[DFT-PBEsol] LaGaAl (space group P6_3/mmc): C33 = 88.42 GPa, C44 = 57.70 GPa, direction-averaged Drude plasma frequency = 3.766 eV, in-plane Drude plasma frequency = 4.070 eV, c-axis Drude plasma frequency = 3.067 eV, direction-averaged ρλ = 17.26 10⁻¹⁶ Ω m²
[DFT-PBEsol] SrPdH6 (space group R-3m), constrained to the SrNiH6 lattice: εs = 13.5
[MACE-MPA-0 (machine-learned potential)] VCu3 (space group Pm-3m), constrained to the VIr3 lattice (remark: without LO-TO splitting): highest Γ-point phonon frequency = 163 1/cm
[hybrid DFT (HSE06)] CaLa2GeN (space group P4/mmm), constrained to the CaLa2SnN lattice (remark: without LO-TO splitting): highest Γ-point phonon frequency = 303 1/cm
[MACE-MPA-0+D3(BJ) (machine-learned potential)] AlSiS (space group R-3m): V/N = 20.3 Å3/atom
[DFT-PBEsol] Al5P4Sb (space group R3m) (remark: without LO-TO splitting): highest Γ-point phonon frequency = 443 1/cm
[DFT-PBEsol] Pb5SSe3Te (space group I4mm), -1.5% uniaxial strain along [001]: V/N = 28.7 Å3/atom
[GFN1-xTB (tight binding)] In2GaAlP4 (space group I-4): V/N = 23.8 Å3/atom
[LDA+SOC] CuSnO2 (space group P63/mmc): total magnetic moment per atom = 0.28 μB per atom
[LDA (VWN)] MgRuGa (space group Pmmm), +1.6% isotropic strain within the (100) plane: DOS near EF (about ±0.2 eV) = 0.656 states/eV per atom, average band velocity magnitude at EF = 4.210 10⁵ m/s
[MACE-MPA-0 (machine-learned potential)] Cs2Hg3Ti2S8 (space group P-1) (remark: without LO-TO splitting): highest Γ-point phonon frequency = 411 1/cm
[DFT (r2SCAN)] InGaAl3Sb5 (space group R3m): V/N = 30.4 Å3/atom
[hybrid DFT (HSE06)] In3GaAlP5 (space group Cm): calculated electronic band gap = 1.99 eV
[DFT (LDA)] Ba3PtO4 (space group I4/mmm), ε_biax = +1% in the (001) plane, all other strains zero (remark: without LO-TO splitting): highest Γ-point phonon frequency = 626 1/cm
[hybrid DFT (HSE06)] SiSn (space group Imm2), P = 1 GPa: calculated electronic band gap = 0.42 eV
[DFT-PBEsol] Ir2PdAl3 (space group P4/mmm): calculated electronic band gap = 0.00 eV
[DFT-PBEsol] α-zirconium (space group P6_3/mmc), +4.5% [11-20]/[0001] shear strain: λe-ph = 0.684, mean free path le of conduction electrons at 300 K = 3.019 nm [measured: Zr (hcp, P63/mmc): electron–phonon coupling constant 0.41 (by McMillan's formula, Coulomb pseudopotential taken as 0.13)]
[PET-OMat-S (machine-learned potential)] Y5InN6 (space group P2/m), +1.6% isotropic strain within the (010) plane (remark: without LO-TO splitting): highest Γ-point phonon frequency = 537 1/cm
[DFT (r2SCAN)] titanium disilicide (TiSi2) (space group P6_422): formation energy = -0.51 eV/atom [measured: TiSi2 (orthorhombic, Fddd): formation enthalpy -42.9 kcal/mol]
[hybrid DFT (HSE06)] Ti2Ni (space group I4/mcm), constrained to the Hf2Ni lattice: DOS near EF (about ±0.2 eV) = 0.559 states/eV per atom
[RS-DDH] CsLiS (space group R-3m): calculated electronic band gap = 2.69 eV
[HSE06+BSE] SrCa3O4 (space group Pm-3m), +1% isotropic strain within the (001) plane: refractive index at λ = 589 nm from the Bethe–Salpeter equation = 2.018
[PET-OMat-S (machine-learned potential)] NbMoGe2 (space group Imm2): B0 = 150 GPa
[HSE12] Y3Sc3CuSi2 (space group P-62m): calculated electronic band gap = 0.00 eV
[DFT-PBEsol] ScGa4AlP6 (space group P3m1): softest optical mode frequency at q = 0 (negative if unstable) = 17.92 1/cm, average ε∞ = 10.34, n_avg (long-wavelength limit, mean over directions) = 3.216, birefringence Δn (ne − no) = 0.017
[PET-OMat-S (machine-learned potential)] W2IrNi (space group P4/mmm): C44 = 174.8 GPa, isotropic Poisson ratio (VRH) = 0.302, polycrystalline longitudinal sound velocity = 5.022 km s⁻¹, transverse sound velocity vt of the polycrystalline aggregate = 2.675 km s⁻¹, Debye temperature (elastic) = 366.4 K
[hybrid DFT (HSE06)] Au2CdSiSe4 (space group I-42m): calculated electronic band gap = 0.43 eV
[HSE12] Cu4Sb (space group I4/m) (remark: without LO-TO splitting): highest Γ-point phonon frequency = 174 1/cm
[DFT-PBEsol] TiSi3C4 (space group P3m1) (remark: without LO-TO splitting): highest Γ-point phonon frequency = 853 1/cm
[TM] NbMoPd (space group P4/nmm): V/N = 16.0 Å3/atom
[DFT-PBEsol] Ta2Pd (space group I4/mcm): softest optical mode frequency at q = 0 (negative if unstable) = 61.72 1/cm, phonon-induced electrical resistivity parallel to the basal plane at 300 K = 99.80 uOhm cm, phonon-limited resistivity along the c axis at 300 K = 52.64 uOhm cm, λe-ph = 0.838, mean free path le of conduction electrons at 300 K = 1.785 nm
[hybrid DFT (HSE06)] Mg4TeSe3 (space group Pm-3m): calculated electronic band gap = 2.01 eV